DFT results

With HSE06, we obtain for cubic TlCu6O8Br (Fm-3m, cubic) a calculated single-spin-channel band gap of 2.23 eV.
Calculations on tetragonal Sc4MgRu (P4/mmm, tetragonal) with r²SCAN yield a calculated band gap Eg of 0.00 eV.
Calculations on Sr4CaO5 (I4/m) with r²SCAN shifted to the HSE06 gap yield a direct-transition absorption onset at α = 1 × 10⁴ cm⁻¹ of 5.00 eV, a calculated absorption threshold measured from the band-gap energy of 0.11 eV, a direct-transition absorption onset at α = 10 × 10⁴ cm⁻¹ of 5.33 eV, an optical absorption coefficient for vertical transitions at a wavelength of 589 nm of 0.00 per μm and an ideal solar cell efficiency η (thickness L = 0.5 μm, direct absorption) of 0.0 %.
Calculations on monoclinic FrCu2ICl2 (P21/m, monoclinic) with r²SCAN + spin-orbit coupling yield a SOC-induced valence-band spin splitting of 0.00 meV, a valence-band spin-splitting strength αv of 0.00 eV Å, a conduction-band spin splitting Δc of 0.00 meV and a spin-splitting coefficient αCB of 0.00 eV Å.
Calculations on hexagonal Ca3Si4 (P63/m, hexagonal) with r²SCAN yield an E(VB) − E(VB−1) of 0.05 eV.
With r²SCAN, we obtain for orthorhombic Y6Al2Sb (Immm, orthorhombic) a number of electrons in occupied 4d states per Y atom of 2.0, an occupied Y 4d band center relative to the Fermi level of -1.33 eV, a number of electrons in occupied 3p states per Al atom of 2.5, an occupied Al 3p band center relative to the Fermi level of -1.68 eV, a number of electrons in occupied 5s states per Sb atom of 1.5 and an occupied Sb 5s band center relative to the Fermi level of -9.84 eV.
With r²SCAN, we obtain for tetragonal Hf2Ni2Bi (P4/mbm, tetragonal) a bulk modulus B0 of 139 GPa.
Calculations on cubic La6In2CO (Fm-3m, cubic) with r²SCAN yield a lightness (L*) of 77, a CIELAB red-green coordinate a* of 4, a yellowness (b*) of 3 and a colour coordinate C* (CIELAB) of 5.
Calculations on hexagonal Y2Zn6Ge3 (P-62m, hexagonal) with r²SCAN yield an yttrium electric field gradient (Vzz) of -2.78 ×10²¹ V/m², an EFG asymmetry parameter η at the Y site of 0.00, a germanium electric field gradient (Vzz) of 3.46 ×10²¹ V/m², an EFG asymmetry parameter η at the Ge site of 0.39, a magnitude of the Ge quadrupole coupling constant of 16.4 MHz and a max. NQR freq. (Ge) of 2.70 MHz.
Calculations on tetragonal BaNi2As4 (I4/mmm, tetragonal) with r²SCAN yield an E_f of -0.54 eV per atom.
With r²SCAN+rVV10, we obtain for rhombohedral Zr3TaSe8 (R-3m, rhombohedral) a magnitude of the Ta quadrupole coupling constant of 939 MHz and a max. NQR freq. (Ta) of 201 MHz.
Calculations on β-BiF3 with r²SCAN yield a calculated derivative of the smallest direct gap with respect to ln V of -1.62 eV and a bulk modulus under hydrostatic loading of 65.1 GPa.
Calculations on Pr3CBr5 (P-1) with r²SCAN+rVV10 shifted to the HSE06 gap yield a n∞ of 2.58, an electronic dielectric constant of 6.64, an index of refraction n for 589 nm light of 2.71, a double refraction at long wavelengths of 0.181, a double refraction for 589 nm light of 1.770 and a direct-transition absorption onset at α = 1 × 10⁴ cm⁻¹ of 1.09 eV.
Calculations on Ti5CrFe4 (P4/mmm) with r²SCAN (remark: metallic, and in good metals electrons carry most of the heat) yield a K/G of 1.76, a longitudinal sound velocity of 7.01 km s⁻¹, a vt of 3.99 km s⁻¹, an average sound velocity of 4.43 km s⁻¹, a θD of 561 K and an amorphous limit of the lattice thermal conductivity of 1.5 W/m-K.
Calculations on NdNiAl (P-62m) with r²SCAN yield an average interband ε₂ between 800 and 2500 nm of 42.
With r²SCAN, we obtain for tetragonal SrMg2ZnIn (I4mm, tetragonal) a reflectivity (450 nm) of 50 %, a reflectivity (550 nm) of 66 %, a reflectivity (633 nm) of 69 % and a reflectivity (650 nm) of 69 %.
With r²SCAN, we obtain for orthorhombic HfTaN2 (Pbcm, orthorhombic) a magnitude of the Ta quadrupole coupling constant of 370 MHz and a max. NQR freq. (Ta) of 77.7 MHz.
With r²SCAN+rVV10, we obtain for monoclinic Ba6BiS2I3 (C2/m, monoclinic) an unscreened plasma frequency of 2.74 eV, a root-mean-square Fermi velocity of 5.50 ×10⁵ m/s, a resistivity–mean free path product (ρλ) of 37.0 ×10⁻¹⁶ Ω m², a lowest free-carrier plasma energy of 2.48 eV, an ωp,max of 2.87 eV and a resistivity scaling figure of merit ρλ for the best axis of 34.2 ×10⁻¹⁶ Ω m².
With r²SCAN, we obtain for tetragonal Y2Ir4ZnGe3 (P-4m2, tetragonal) a reflectivity (450 nm) of 50 %, a reflectivity (550 nm) of 53 %, a reflectivity (633 nm) of 52 % and a reflectivity (650 nm) of 53 %.
With r²SCAN, we obtain for monoclinic Ca2YAgS4 (P2/m, monoclinic) a bulk modulus B0 of 68 GPa.
With r²SCAN+rVV10, we obtain for orthorhombic RbCaBr3 (Pnma, orthorhombic) a C11 of 39.2 GPa, a C12 of 14.4 GPa, a C13 of 20.2 GPa, a C22 of 42.9 GPa, a C23 of 15.0 GPa and a C33 of 26.2 GPa.
With r²SCAN, we obtain for orthorhombic Ag2GeSiS4 (Pmn21, orthorhombic) an electron effective mass along [001] of 0.41 m₀, an electron effective mass along [100] of 0.69 m₀ and a b-axis electron effective mass of 2.7 m₀.
Calculations on monoclinic K5UO5 (C2/m, monoclinic) with HSE06 yield a calculated lowest direct bandgap of 2.35 eV.
With r²SCAN, we obtain for triclinic AgGaCr2O8·2H2O (P-1, triclinic) a minimum oxygen–hydrogen bond distance d_min of 0.98 Å, a minimum chromium–oxygen bond distance d_min of 1.60 Å, a minimum gallium–oxygen bond distance d_min of 1.96 Å and a minimum silver–oxygen bond distance d_min of 2.34 Å.